## β-Si₃N₄(0001) with 6.0 surface NH₂ and 6.0 surface NH species per square nanometre, reaction N-H* + CoCp(CO)2 → N-Co(CO)2* + CpH (first ligand exchange), 1.50 nm² cell
r2SCAN+rVV10 results
remark: this method missed its lab check on barriers
transition-state energy relative to the adsorbed state: 2.16 eV
transition state energy with respect to the isolated reactants: 1.59 eV
activation energy of the reverse reaction starting from the adsorbed products: 0.37 eV

## bare GaN(10-10), etch step NF3(g) → 3 F (each on 1 Ga) + N (on 1 N), which frees N2, with the surface's Ga-N formed, and Ga-N and Ga-N parted (NF3 breaking its N-F bond), 0.99 nm² cell
r2SCAN+rVV10 results
remark: not checked against measurements
intrinsic activation barrier (referenced to the adsorbed reactants): 0.10 eV
barrier height relative to the separated reactants: -0.32 eV
reverse activation barrier: 7.85 eV
effective barrier (largest energy rise from an earlier to a later state along the pathway): 0.10 eV

## otherwise H-covered Si(001)-2×1, reaction AsCl3(g) → AsCl2* + Cl* (dissociative adsorption) at neighbouring atoms of two dimers in one row (bare Si and bare Si), 2.36 nm² cell
r2SCAN+rVV10 results
remark: this method missed its lab check on barriers; no saddle was found; the barrier from the intact adsorbed state is unknown
activation energy from the start of the reaction path: 0.00 eV

## hydroxylated monoclinic-phase HfO₂(1̄11) at 2.3 terminal plus 2.3 bridging OH per nm², reaction O-AlEt2* + H2O → O-AlEt(OH)* + C2H6 (co-reactant's ligand exchange; following O-H* + AlEt3 → O-AlEt2* + C2H6; the grafted Al is bonded to one O and one OH of the surface), 1.31 nm² cell
r2SCAN+rVV10 results
remark: this method missed its lab check on barriers; a higher saddle may lie on the way; the barrier may be largely the molecule's release from another site
transition-state energy above the adsorbed reactants: 1.04 eV
ETS relative to the separated reactants: -0.40 eV
Ea,rev (from adsorbed products): 2.23 eV

## bare anatase TiO2(101), reaction TiCl4 → TiCl3* + Cl* (dissociative adsorption), 1.16 nm² cell
r2SCAN+rVV10 results
remark: this method missed its lab check on barriers
transition-state energy above the adsorbed reactants: 0.33 eV
ETS relative to the separated reactants: -1.45 eV
activation energy of the backward reaction: 0.25 eV
effective barrier (largest climb from any state to a later one along the reaction path): 0.33 eV

## clean (110) surface of Ta, reaction GaMe3 → GaMe2* + Me* (dissociative adsorption), 1.23 nm² cell
rev-vdW-DF2//r2SCAN+rVV10 results
remark: r2SCAN+rVV10 missed its lab check on barriers
transition-state energy relative to the adsorbed state: 0.09 eV
transition state energy with respect to the isolated reactants: -1.62 eV
barrier for the reverse reaction: 1.05 eV

## adsorbate-free Ag(111), etch step CH3F(g) → CH3 (on 2 Ag) + F (on 3 Ag) (CH3F breaking its C-F bond), 1.15 nm² cell
RPBE//r2SCAN+rVV10 results
remark: not checked against measurements
ΔE‡ relative to the adsorbed state: 1.63 eV
TS energy relative to separated reactants: 1.79 eV
reverse activation barrier, Ea,rev: 0.79 eV
overall activation energy, taken as the largest climb from any state to a later one: 1.79 eV

## a-SiO₂ (1.4 free OH nm⁻²), etch step (*O)2SiF2 + HF(g) + NH3(g) → (*O)SiF3 + *OH + NH3(g) (HF breaking the Si-O back bond, with NH3 as the proton's relay; once the site has reacted with 1 HF), at the Si that starts bonded to F at 1.58, F at 1.58, O at 1.59 and O at 1.61 Å, whose 1.59 Å bond breaks, 1.45 nm² cell
HSE06-D3(BJ)//r2SCAN+rVV10 results
remark: r2SCAN+rVV10 missed its lab check on barriers; a barrierless path may exist; one patch of a glass that a learned potential made; one site of one small amorphous model; other bonds change too; the saddle may be that of another motion; the surface is metastable, as it has a lower form
activation barrier from an intermediate: 0.71 eV
barrier height relative to the separated reactants: -0.80 eV

## clean InSb(110), reaction Ga(CH3)3(g) → Ga(CH3)2* + CH3* (dissociative adsorption; Ga(CH3)2 goes to the Sb atom and CH3 to the In atom) at two bonded surface atoms (bare In and bare Sb), 1.80 nm² cell
RPBE//r2SCAN+rVV10 results
remark: r2SCAN+rVV10 missed its lab check on barriers
transition-state energy relative to the adsorbed state: 0.25 eV
transition state energy with respect to the isolated reactants: 0.58 eV
barrier for the reverse reaction: 0.41 eV
overall reaction barrier, maximum energy rise from any state to a subsequent state: 0.58 eV

## otherwise clean silicon(001) with the 2×1 reconstruction, reaction F* + H* → HF(g) (recombinative desorption) at neighbouring atoms of two dimers in one row (Si-F and Ge-H), 2.36 nm² cell
r2SCAN+rVV10 results
remark: this method missed its lab check on barriers; the reference surface relaxed to a lower form
reaction barrier: 2.53 eV
Ea,rev (from adsorbed products): 0.10 eV
overall barrier for reaction and desorption, taken as the largest uphill energy difference from any earlier to any later state: 2.57 eV

## otherwise clean AlN(11-20), reaction NH3(g) + Cl* → NH2* + HCl(g) (exchange with a surface group; the molecule's H atom bonds to the surface group's Cl atom, and the rest of the molecule stays on the surface) at a surface Al atom, a neighbouring N bears H, 1.07 nm² cell
HSE06-D3(BJ)//r2SCAN+rVV10 results
remark: not checked against measurements; a lower path may exist; no saddle was found
transition-state energy above the adsorbed reactants: 2.86 eV

## hydroxylated monoclinic ZrO₂ (1̄11) with terminal OH, bridging OH and H₂O densities of 2.3, 2.3 and 2.3 nm⁻² respectively, reaction O-H* + SiH(NMe2)3 → O-SiH(NMe2)2* + HNMe2 (first ligand exchange), 1.33 nm² cell
HSE06-D3(BJ)//r2SCAN+rVV10 results
remark: r2SCAN+rVV10 missed its lab check on barriers
transition-state energy relative to the adsorbed state: 0.52 eV
transition state energy with respect to the isolated reactants: -0.49 eV
activation energy of the reverse reaction starting from the adsorbed products: 1.33 eV
energetic span of the reaction path, desorption included (largest rise from any state to a later one): 0.57 eV

## bare θ-TaN(0001), ending in Ta, etch step NF3(g) → 2 F (each on 3 Ta) + NF (on 3 Ta) (NF3 breaking its N-F bond), 0.89 nm² cell
RPBE//r2SCAN+rVV10 results
remark: not checked against measurements; its electronic state is in doubt; the surface is metastable, as it has a lower form
ΔE‡ relative to the adsorbed state: 0.01 eV
TS energy relative to separated reactants: 0.20 eV
overall activation energy, taken as the largest climb from any state to a later one: 0.20 eV

## otherwise clean (110)-oriented GaAs surface, reaction CH3* + H* → CH4(g) (recombinative desorption) at two bonded surface atoms (Ga-CH3 and Bi-H), 1.35 nm² cell
rev-vdW-DF2//r2SCAN+rVV10 results
remark: r2SCAN+rVV10 missed its lab check on barriers
ΔE‡: 0.81 eV
activation energy of the reverse reaction starting from the adsorbed products: 1.84 eV

## slab of Ge(111) whose top-layer atoms are each capped with one Br, etch step (*Ge)3GeBr + H(g) → (*Ge)2GeHBr + *Ge• (H• breaking the Ge-Ge back bond), 1.25 nm² cell
RPBE//r2SCAN+rVV10 results
remark: r2SCAN+rVV10 missed its lab check on barriers; a lower path may exist; for an etchant aimed at that atom, though a free one may go elsewhere; semilocal DFT tends to lower or remove radicals' barriers; the saddle may be that of another motion
intrinsic activation barrier (referenced to the adsorbed reactants): 0.39 eV
barrier height relative to the separated reactants: 0.45 eV
reverse activation barrier: 0.95 eV
effective barrier (largest energy rise from an earlier to a later state along the pathway): 0.45 eV

## hydroxylated α-Al₂O₃(0001) with 15.3 bridging OH per nm², reaction O-H* + (O)2Si(OEt)2* → (O)3Si(OEt)* + EtOH (later ligand exchange; following O-H* + Si(OEt)4 → O-Si(OEt)3* + EtOH and then O-H* + O-Si(OEt)3* → (O)2Si(OEt)2* + EtOH; the grafted Si is bonded to two O of the surface), 1.37 nm² cell
rev-vdW-DF2//r2SCAN+rVV10 results
remark: r2SCAN+rVV10 missed its lab check on barriers
reaction barrier: 1.11 eV
Ea,rev (from adsorbed products): 0.58 eV

## otherwise clean (110)-oriented InAs surface, reaction H* + H* → H2(g) (recombinative desorption) at two top atoms that face each other across a trough (In-H and As-H), 1.57 nm² cell
r2SCAN+rVV10 results
remark: this method missed its lab check on barriers
ΔE‡: 0.61 eV
activation energy of the reverse reaction starting from the adsorbed products: 1.10 eV

## TiN(111) terminated by a full NH layer at the next N lattice sites, reaction N-H* + SiCl4 → N-SiCl3* + HCl (first ligand exchange), 0.93 nm² cell
RPBE//r2SCAN+rVV10 results
remark: r2SCAN+rVV10 missed its lab check on barriers; a higher saddle may lie on the way
transition-state energy relative to the adsorbed state: 2.02 eV
transition state energy with respect to the isolated reactants: 2.24 eV
activation energy of the reverse reaction starting from the adsorbed products: 1.91 eV
energetic span of the reaction path, desorption included (largest rise from any state to a later one): 2.24 eV

## adsorbate-free AlAs(001)-c(4×4)β, reaction AsH3(g) → AsH2* + H* (dissociative adsorption) at the two atoms of one dimer (bare As and bare As), the dimer is the middle one of its block, 1.28 nm² cell
r2SCAN+rVV10 results
remark: this method missed its lab check on barriers
transition-state energy above the adsorbed reactants: 1.63 eV
ETS relative to the separated reactants: 1.36 eV
effective barrier (largest climb from any state to a later one along the reaction path): 1.63 eV

## F-terminated wurtzite ZnO(101̄0) with 11.9 F/nm², ligand transfer F* + CH3OH → OCH3* + HF, which hands OCH3 to a top Zn atom (originally bonded to 4 F and 1 O), 1.34 nm² cell
rev-vdW-DF2//r2SCAN+rVV10 results
remark: r2SCAN+rVV10 missed its lab check on barriers; a higher saddle may lie on the way; the surface is metastable, as it has a lower form
ΔE‡ relative to the adsorbed state: 0.46 eV
TS energy relative to separated reactants: -0.30 eV
Ea,rev (from the adsorbed products): 0.08 eV
effective barrier including desorption, defined as the largest rise from any state to a later state: 0.67 eV

## clean GaAs(110), reaction SiH3(NiPr2) → SiH3* + NiPr2* (dissociative adsorption), 1.35 nm² cell
ωB97M-V//r2SCAN+rVV10 results
remark: r2SCAN+rVV10 missed its lab check on barriers; a higher saddle may lie on the way
transition-state energy relative to the adsorbed state: 1.38 eV
transition state energy with respect to the isolated reactants: 0.52 eV
barrier for the reverse reaction: 0.99 eV
overall reaction barrier, maximum energy rise from any state to a subsequent state: 1.38 eV

## H₁₂Si₁₀₈ model of a-Si:H with 10% H, reaction Si-H + HBr → Si-Br + H2 of one molecule with one Si-H bond, at the bond with the lowest transition state found
rev-vdW-DF2 on r2SCAN+rVV10 geometries results
remark: barely checked against measurements; a learned potential made the glass; probably about 0.2 eV too low, to judge by coupled cluster on molecules; the molecule may have easier ways to react; a higher saddle may lie on the way
activation energy relative to the molecule's lowest-energy state next to the bond: 0.09 eV

## otherwise clean GaP(110), reaction Cl* + H* → HCl(g) (recombinative desorption) at two bonded surface atoms (Ga-Cl and P-H), 1.25 nm² cell
rev-vdW-DF2//r2SCAN+rVV10 results
remark: r2SCAN+rVV10 missed its lab check on barriers
reaction barrier: 1.39 eV
Ea,rev (from adsorbed products): 0.26 eV
overall barrier for reaction and desorption, taken as the largest uphill energy difference from any earlier to any later state: 1.44 eV

## GeO₂(110) (rutile, P4_2/mnm, clean surface), etch step SOCl2(g) → Cl (on 1 Ge) + SOCl (on 1 Ge and 1 O) (SOCl2 breaking its S-Cl bond), 1.07 nm² cell
rev-vdW-DF2//r2SCAN+rVV10 results
remark: not checked against measurements; sensitive to the slab's thickness
intrinsic activation barrier (referenced to the adsorbed reactants): 0.01 eV
barrier height relative to the separated reactants: -0.87 eV
reverse activation barrier: 0.54 eV
effective barrier (largest energy rise from an earlier to a later state along the pathway): 0.01 eV